Computed values

r2SCAN on r2SCAN+rVV10 geometries predicts that a W atom (in a molecule with no bond to the surface; bonded to 4 N) of intact adsorbed W(NtBu)2(NMe2)2 on hydroxylated α-cristobalite SiO2(101) (single silanols, 4.9 OH/nm²) (at a coverage of 0.61/nm²) has a Bader atomic charge q(W) in the electronic ground state of 2.41 e, a Bader charge on core-ionised W, counting the hole's positive charge of 2.13 e and a Bader electron gain ΔN of the adsorbate in response to core ionization (overestimates the transferred charge) of 0.07.

r2SCAN+rVV10 predicts that the band of the symmetric N-C stretch of CH3 bonded to N (mixed with the bend of OH bonded to two Al; rock of CH3 bonded to N; one mode per cell) at the reacting site before the step O-H* + O-SiMe2(NMe2)* → (O)2SiMe2* + HNMe2 (earlier: SiMe2(NMe2)2 binds at O-H and loses NMe2 as HNMe2) on surface-hydroxylated α-Al2O3(0001) with bridge-bonded OH at an areal density of 15.3 nm⁻² (1.4 nm² supercell) (remark: not checked against measurements) has an integrated IR absorption intensity per cell, polarised along the surface normal of 16 km/mol.

DD-PBE0 on HSE06 geometries predicts that the fluorine–lutetium complex (F_O–Lu_Hf) in m-HfO2 (charge +1, spin 1/2, on the O site with 3 Hf at a mean 2.08 Å, about C1 symmetry, nucleus: F with 2 Hf at 2.11 to 2.27 Å and 1 Lu at 2.22 Å, part of the defect, 2.8 Å from the atom with the most spin) has an a_iso(¹⁹F) of 0.04 MHz, a ¹⁹F axial hyperfine parameter (A∥ − a_iso)/2 of 4.55 MHz and a Voronoi spin population of the atom of 0.001 electrons.